First-principles data

When substitutional lutetium on the vanadium site in gurimite (Ba₃V₂O₈) (1 in 4) is calculated with vdW-DF (remark: doubtful: it includes the strain energy of another functional's geometry), the substitution energy is 5.00 eV.
When substitutional hafnium on the vanadium site in V₂MoSi [P4₂/mmc] (1 in 16) is calculated with HSE12s (remark: doubtful: the average over energy may be far from the value at the Fermi level itself, and can even change the other way), the density of states within about 0.4 eV of the Fermi level is 0.570 states/eV per atom.
We ran PET-OMat-S (machine-learned potential) on substitutional bismuth on the indium site (site 3 of 3) in Pt₃In₂ [P6₃/mmc] (1 in 16) and found that its substitution energy is 1.10 eV.
When Pd₇SnSb₂ [I4/mmm] is calculated with PBEsol, the density of states within about 0.4 eV of the Fermi level is 0.340 states/eV per atom.